First-principles data

Within r2SCAN+U ΔSCF, scaled to measurement, SrHBr (strontium hydride bromide) (space group P4/nmm, #129) is found to have a first 4f–5d transition energy of divalent europium in absorption of 2.93 eV and a Eu²⁺ 5d–4f emission energy of 2.33 eV.
Within r2SCAN+U ΔSCF, scaled to measurement, NaLi3I4 (space group Pm-3m, #221) is found to have a first 4f–5d transition energy of divalent europium in absorption of 2.85 eV and a Eu²⁺ 5d–4f emission energy of 2.76 eV.
Within r2SCAN+U ΔSCF, scaled to measurement, RbNa2BO3 (space group Pmmn, #59) is found to have a first 4f–5d transition energy of divalent europium in absorption of 2.62 eV and a Eu²⁺ 5d–4f emission energy of 2.08 eV.
Within r2SCAN+U ΔSCF, scaled to measurement, SrHI (strontium hydride iodide) (space group P4/nmm, #129) is found to have a first 4f–5d transition energy of divalent europium in absorption of 2.64 eV and a Eu²⁺ 5d–4f emission energy of 2.22 eV.
Na3B7O12 (space group I-43d, #220) was studied in r2SCAN+U ΔSCF, scaled to measurement, where its first 4f–5d transition energy of divalent europium in absorption equals 2.82 eV and its Eu²⁺ 5d–4f emission energy equals 2.57 eV.
cubic perovskite RbMgF3 (space group Pm-3m) was studied in r2SCAN+U ΔSCF, scaled to measurement, where its first 4f–5d transition energy of divalent europium in absorption equals 3.84 eV.